Computed values

[PBEsol] AuAgIn2 in Pmma: V/N = 22 Å^3/atom
[optB88-vdW] tungsten disulphide, two-dimensional structure, two layers, turned 180°, S over a hollow: VBM depth below vacuum = 5.5 eV
[r²SCAN+D3(BJ)] Sb2TaNbC4 in P3m1, 2 + 2 superlattice: formation energy from the elements = 0.6 eV per atom
[MACE-MPA-0 (machine-learned potential)] FeCo2Ni in P4/mmm: shear modulus (VRH average) = 78.97 GPa, Young's modulus E in the Hill approximation = 205.9 GPa, elastic stiffness coefficient c11 = 241.3 GPa, elastic stiffness coefficient c12 = 154.2 GPa, elastic stiffness coefficient c13 = 143.8 GPa, elastic stiffness coefficient c33 = 211.7 GPa
[r²SCAN+D3(BJ)] tantalum(IV) sulfide, two-dimensional structure, two layers, parallel, S over S: unit cell dimension a = 3.368 Å, average nearest-neighbor distance ⟨dNN⟩ = 2.466 Å, thickness d from the bottommost to the topmost atom = 9.520 Å, interlayer separation d (center to center) = 6.482 Å
[PBE+D3(BJ)] CuAl2S4, sheet, two layers, parallel, S over Cu (remark: doubtful): work function φ = 6.6 eV
[SCAN] TaWCN in P3m1, 2 + 2 superlattice: density of states within about 0.4 eV of the Fermi energy = 0.298 states/eV per atom
[MACE-MPA-0 (machine-learned potential)] MnNi3Al4 in P4/mmm: formation energy from the elements = -0.6 eV per atom
[HSE06] Bi2SeTe2, two-dimensional structure: VBM depth below vacuum = 5.7 eV
[r²SCAN+rVV10] HfTiBC in Pc, 2 + 2 superlattice (remark: doubtful: it includes the strain energy of another functional's geometry): formation energy from the elements = -0.6 eV per atom
[WC] GaAlNAs in P3m1: density of states within about 0.4 eV of the Fermi energy = 0.148 states/eV per atom
[r2SCAN] CdZnSSe in P3m1: volumetric mass density = 4.982 g/cm^3, average nearest-neighbor distance ⟨dNN⟩ = 2.417 Å, unit cell dimension a = 4.074 Å, cell length c = 6.696 Å, mean bond length at the Cd site for 4-fold coordination = 2.558 Å
[PET-OMAD-S+D3(BJ) (machine-learned potential)] Cd3ZnTeSSe2 in Pm, 1 + 1 superlattice: V/N = 26 Å^3/atom
[SCAN] PtSe2, sheet, two layers, turned 180°, Se over a deeper Se (remark: doubtful): CBM depth below vacuum = 4.4 eV
[PBE] SnPbSTe in Pm, 1 + 1 superlattice: volumetric mass density = 6.196 g/cm^3, average nearest-neighbor distance ⟨dNN⟩ = 2.850 Å, unit cell dimension a = 4.689 Å, b = 4.352 Å, cell length c = 6.384 Å, conventional unit cell angle β = 92.57 deg
[revPBE] intermetallic TaCo2Al in P4/mmm: density of states within about 0.4 eV of the Fermi energy = 0.748 states/eV per atom
[PBEsol] TaNb3Bi2P2 in Pmm2: V/N = 19 Å^3/atom
[RPBE] hafnium titanium carbide (HfTiC2) in P-6m2: density of states within about 0.4 eV of the Fermi energy = 0.149 states/eV per atom
[LDA] indium monosulfide, two-dimensional structure, two layers, parallel, S over S: VBM depth below vacuum = 6.3 eV
[LDA] Mg3Sn3S4Se2 in P2/m, 1 + 1 superlattice (remark: doubtful: it includes the strain energy of another functional's geometry): formation energy from the elements = -0.9 eV per atom
[PET-OMat-S (machine-learned potential)] In2AlAs2Sb in Imm2: K0 = 49 GPa
[PBE] K2PtSeS in Pmmm, 1 + 1 superlattice: hole effective mass (harmonic mean over directions) = 1.591 m0
[rSCAN] intermetallic Fe6NiPt in P4/mmm, 1 + 1 superlattice: magnetic moment per atom = 2.3 μB per atom
[r²SCAN+D3(BJ)] Hf2S2TeSe in P2/m, 2 + 2 superlattice: formation energy from the elements = -1.6 eV per atom
[PBE+D4] intermetallic BaGa4 in I4/mmm: density of states within about 0.4 eV of the Fermi energy = 0.271 states/eV per atom
[r²SCAN+D3(BJ)] In2SeS, sheet, two layers, turned 180°, S over In (remark: doubtful): VBM depth below vacuum = 6.0 eV
[PBE+D3] InTe, sheet (remark: doubtful: it includes the strain energy of another functional's geometry): formation energy from the elements = -0.3 eV per atom
[PBEsol+D3(BJ)] K4Cl2IBr in P2/m, 1 + 1 superlattice: formation energy from the elements = -2.0 eV per atom
[PBEsol] Hf2SO in P-6m2: volumetric mass density = 11.93 g/cm^3, average nearest-neighbor distance ⟨dNN⟩ = 2.413 Å, unit cell dimension a = 3.157 Å, cell length c = 6.533 Å, mean bond length at the Hf site for 6-fold coordination = 2.449 Å
[r2SCAN] PtNiGeSi in Pm (remark: doubtful: it includes the strain energy of another functional's geometry): formation energy from the elements = -0.5 eV per atom
[vdW-DF-C09] intermetallic TaW2 in Fmmm: formation energy from the elements = -0.1 eV per atom
[PBEsol] Pb2ZrRuO6 in R3m (remark: doubtful: it includes the strain energy of another functional's geometry): formation energy from the elements = -1.8 eV per atom